{"compound": "H2 adsorbed on Mo(321) precovered with 5.4 SiCl per nm²", "system": "1.11 nm² cell", "method": "rev-vdW-DF2", "remark": "this method missed its lab check on clean surfaces; an adsorbed state may be short-lived; it may split as it lands; the layer is metastable", "adsorbate binding energy (negative = attractive) [eV]": -0.39, "adsorption energy penalty vs. the clean surface (positive = weaker binding) [eV]": 0.05}
{"compound": "bare monoclinic HfO2(-111)", "system": "N atom (in C9H17HfN2; bonded to 2 C and Hf, and to Hf of the surface; one of 2 alike) of the adsorbed product of the step HfCp(NMe2)3 → Hf(C5H5)(NMe2)2* + NMe2*, coverage 0.76 per nm²", "method": "r2SCAN ΔSCF on r2SCAN+rVV10 geometries", "remark": "not checked against measurements; the product may have lower forms", "ΔEB(N 1s) relative to N bound to one Hf and 2 C in gaseous (C5H5)Hf[N(CH3)2]3 [eV]": 0.34, "initial-state N 1s CLS (ref.: N bonded to 2 C and Hf in gas-phase HfCp(NMe2)3) [eV]": 1.32, "final-state contribution to the N 1s core-level shift relative to N bonded to 2 C and Hf in gas-phase HfCp(NMe2)3 [eV]": -0.98}
{"compound": "Al7BN8", "space_group": "Cm", "system": "Mg in an interstitial position (Mg_i), alloy with an ordered atomic arrangement", "method": "G0W0@r2SCAN + r2SCAN relaxation energies", "remark": "a lower state may be missing; the guest may have taken a host atom's site; the carriers may be the host's own; the host's gap may be too narrow; not converged with the cell's size; not checked against measurements", "(2+/+) defect level above the top of the valence band [eV]": 3.33, "(+/0) defect level above the top of the valence band [eV]": 3.31}
{"compound": "Ta(CO)4 adsorbed on N-terminated ε-TaN(10-11)", "method": "rev-vdW-DF2", "remark": "this method missed its lab check", "formation energy referenced to solid Ta and gas-phase CH4, H2O and H2 [eV]": 3.54}
{"compound": "nickel", "space_group": "Fm-3m", "system": "S adatom on the (111) surface, close-packed B step (triangular riser) of the non-reconstructed (332) vicinal face, 11.3 Å terrace width, S line density 1 per 7.3 Å of step", "method": "PBEsol", "remark": "not checked against measurements", "energetic preference for the best step site over the best terrace site (positive for accumulation at steps) [eV]": 0.46, "ΔE_step per unit step length (S, terrace → step) [meV/Å]": -62, "base-10 logarithm of the occupation of the most favourable step site relative to the most favourable terrace site (dilute Boltzmann approximation, 25 °C)": 7.7, "base-10 logarithm of the occupation of the most favourable step site relative to the most favourable terrace site (dilute Boltzmann approximation, 200 °C)": 4.8, "base-10 logarithm of the occupation of the most favourable step site relative to the most favourable terrace site (dilute Boltzmann approximation, 400 °C)": 3.4}
{"compound": "wurtzite GaN", "space_group": "P63mc", "system": "Cd on Ga's site next to a vacancy of N, net spin 1 μB at charge +1 and 0 μB at charge 0", "method": "HSE06", "remark": "one charge is never the lowest (negative U); such values missed their lab check", "free-to-bound emission linewidth at 0 K (electron capture in charge state +1) [eV]": 0.40}
{"compound": "(001)-oriented monoclinic HfO2 between (001)-oriented Ti3AlC electrodes", "system": "O atom (bonded to 3 Hf at 2.04 to 2.24 Å; 4.7 Å into the monoclinic HfO2(001) from the electrode's outer plane) in a stack", "method": "r2SCAN ΔSCF", "remark": "atoms' shifts narrowly missed their lab check; one small model of the interface; the stack's own moments are left out; the oxide's binding energies are probably too high", "oxygen 1s photoelectron binding energy Eb below the Fermi level, calibrated to one experimental reference line [eV]": 531.59}
{"compound": "pristine Cu(111)", "system": "Ta atom (bonded to 5 F, and to Cu of the surface) of intact adsorbed TaF5, θ = 1.14 nm⁻²", "method": "PBEsol ΔSCF on r2SCAN+rVV10 geometries", "remark": "its lab check passed, but had no case like this; its calibration, in a metal, may not carry over; less sure for a transition metal in a compound", "binding energy of the Ta 4f7/2 photoemission line (zero at the Fermi level, calibrated using one measured line) [eV]": 26.33}
{"compound": "loss of Cl⁻ from ZrCl3(OCH2CF3) on gas-phase electron attachment to leave neutral ZrCl2(OCH2CF3)", "method": "r2SCAN-D4//ωB97X-D3(BJ)", "remark": "not checked against measurements", "thermodynamic threshold energy at 0 K [eV]": 1.43}
{"compound": "reaction HCl* → Cl* + H* on Al-terminated θ-CuAl2(001) precovered with 5.5 Cl per nm²", "system": "slab cell with a surface area of 1.46 nm²", "method": "harmonic transition-state theory on optB88-vdW//rev-vdW-DF2", "remark": "the same calculation in rev-vdW-DF2 missed its lab check on clean surfaces' barriers; an adsorbed state may be short-lived", "log10 of the forward rate constant in s⁻¹ at 200 °C": 8.7, "log10 of the forward rate constant in s⁻¹ at 300 °C": 9.2, "log10 of the forward rate constant in s⁻¹ at 400 °C": 9.6}
{"compound": "melt-quenched amorphous InGaZnO4 (quench rate 270 K/ps)", "system": "O atom (bonded to 1 In, 1 Ga and 2 Zn; 2.65 Å from the defect) at an O vacancy (charge 0; the missing O was bonded to 1 Ga and 2 Zn; nearest metals Ga at 1.5 Å, Zn at 1.7 Å, Zn at 1.9 Å, Ga at 2.7 Å and Ga at 2.7 Å)", "method": "r2SCAN", "remark": "such values missed their lab check; a learned potential made the glass; includes a lasting rearrangement of the glass", "¹⁷O quadrupolar coupling constant C_Q [MHz]": -2.33, "asymmetry parameter of the nuclear quadrupole interaction": 0.45}
{"compound": "the reaction Al(CH3)* + H* → Al* + CH4* on Al/Rh-terminated RhAl(110)", "method": "r2SCAN+rVV10//rev-vdW-DF2", "remark": "the same calculation in rev-vdW-DF2 missed its lab check", "activation barrier with respect to the separately adsorbed reactants [eV]": 1.96}
{"compound": "SiCl2CH2CHCH2* → SiClCH2CHCH2* + Cl* on Co/Si-terminated CoSi(100)", "method": "harmonic transition-state theory on r2SCAN+rVV10//rev-vdW-DF2", "remark": "the same calculation in rev-vdW-DF2 missed its lab check on barriers; the slab's lower magnetic state isn't used", "log10 of the forward rate constant in s⁻¹ at 200 °C": 9.9, "log10 of the forward rate constant in s⁻¹ at 300 °C": 10.3, "log10 of the forward rate constant in s⁻¹ at 400 °C": 10.6, "log10(k_rev/s⁻¹) at 300 °C, per site at unit coverages": 9.5}
{"compound": "aqueous half-reaction [VO2Cl(H2O)3] + H⁺ + e⁻ ⇌ [VOCl(OH)(H2O)2] + H2O", "method": "PBE0-D3(BJ)/SMD//B3LYP-D4 with 12 explicit outer waters", "remark": "the method's mean absolute error on like measurements is 0.19 V", "standard reduction potential E° versus the standard hydrogen electrode [V]": 1.32}
{"compound": "SiH3I adspecies on the Si termination of TaSi2(10-12)", "method": "rev-vdW-DF2", "remark": "this method missed its lab check on binding energies", "G_ads (harmonic), 10 Pa, 200 °C [eV]": 0.73, "G_ads (harmonic), 10 Pa, 300 °C [eV]": 0.95, "G_ads (harmonic), 10 Pa, 400 °C [eV]": 1.17}
{"compound": "loss of Cl⁻ from ZrCl2Br on gas-phase electron attachment to leave neutral ZrClBr", "method": "ωB97M-V//ωB97X-D3(BJ)", "remark": "not checked against measurements", "thermodynamic threshold energy at 0 K [eV]": 1.67}
{"compound": "O vacancy in a stack of amorphous HfO2 and amorphous SiO2 between TiN(001) electrodes with 1.7 more O per nm²", "system": "11.4 Å from the electrode's outer plane at interface 1 (with the amorphous HfO2) and 0.8 Å from the boundary between the oxides, in the amorphous HfO2, at a site bonded to 2 Hf + 1 Si, 8.6×10¹³ per cm²", "method": "HSE06", "remark": "one site in one model; not checked against measurements", "defect formation energy at the electrode Fermi level, referenced to O2 molecules [eV]": 5.93, "ΔE(O at this site → O interstitial inside the metal electrode), negative if downhill [eV]": 7.56, "scavenging energy for moving this site's O into an existing N vacancy in the electrode (negative = favourable) [eV]": 1.95, "energy change on moving this site's O atom to the closer interface (negative if energetically favorable) [eV]": 1.42}
{"compound": "single Cs atom on freestanding monolayer h-BN with a tetravacancy (one N and its three nearest neighbours missing)", "method": "RPBE on r2SCAN+rVV10 geometries", "remark": "the same calculation in r2SCAN+rVV10 missed its lab check", "binding strength at the deepest site, measured from the isolated atom (positive if bound) [eV]": 2.86, "saddle-point energy for passing through, measured from the free-atom limit [eV]": -0.93, "energy at the global minimum site vs. adatom on the pristine sheet [eV]": -2.96, "ETS for penetration vs. adatom on the pristine sheet [eV]": -1.03}
{"compound": "2×1-reconstructed clean Si(001)", "system": "reaction BH3(g) → BH2* + H* (dissociative adsorption) at facing atoms of two dimer rows (bare Si and bare Si), in-plane supercell area 2.36 nm²", "method": "r2SCAN+rVV10", "remark": "the path was followed in a higher electronic state", "ZPE(product) − ZPE(separated reactants) [eV]": 0.07}
{"compound": "amorphous carbon-doped silicon oxide (SiCOH) with a methyl/Si molar ratio of two thirds (represented by Si27C18O45H54)", "system": "reaction Si-O + H2O → Si-OH + H-O of one molecule with one Si-O bond, at a typical Si–O–Si linkage of 150°, breaking bond 1.62 Å, target Si bonded to 3 O and 1 C, leaving O to 2 Si", "method": "PBE0-D3(BJ) on r2SCAN+rVV10 geometries", "remark": "barely checked against measurements; the glass is a bond-switching model; probably about 0.2 eV too low, to judge by coupled cluster on molecules", "ΔE‡ (relative to the separated gas molecule and glass) [eV]": 1.58, "activation energy relative to the molecule's lowest-energy state next to the bond [eV]": 1.81}
{"compound": "the reaction N2H4* + Br* → NH2NH* + HBr* on W(110)", "method": "rev-vdW-DF2", "remark": "not checked against measurements", "reaction energy for separately adsorbed reactants and products [eV]": 1.17}
{"compound": "wurtzite-phase ZnO(0001) layer between two aluminum (111) contacts held at the same potential", "system": "8 cation planes thick, fcc Al strained to fit the film, single domain", "method": "r2SCAN+rVV10", "remark": "not checked against measurements", "bulk value of the average out-of-plane cation–anion polar shift [Å]": 0.63}
{"compound": "amorphous In-Ga-Zn-O (In:Ga:Zn = 2:2:1)", "system": "O atom (neighbours Zn at 2.01 Å (which has 4 O), Ga at 2.09 Å (5 O), In at 2.16 Å (6 O), In at 2.31 Å (6 O); 2.51 Å from the defect) at interstitial H (charge 0; as H on metal; nearest metals Zn at 1.7 Å, Ga at 1.9 Å, In at 2.9 Å, Ga at 3.1 Å and In at 3.1 Å)", "method": "HSE06 on r2SCAN geometries", "remark": "a learned potential made the glass; the structure isn't a minimum in HSE06; this form is never the stable one in HSE06", "¹⁷O isotropic hfcc [MHz]": -17.7, "smallest-magnitude ¹⁷O A-tensor principal component [MHz]": 4.8, "¹⁷O hyperfine principal value (intermediate in magnitude) [MHz]": 5.0, "largest-magnitude principal component of the oxygen-17 hyperfine interaction [MHz]": -62.8}
{"compound": "dual cation-doped m-ZrO2 (P21/c) with La on 6.25% and Ti on 3.12% of cation sites and charge-compensating vacancies on 1.56% of O sites", "system": "zero pressure, one Zr29La2TiO63 SQS", "method": "PBEsol", "remark": "not checked against measurements", "E − E_Pca2_1 [meV per formula unit]": -32.4}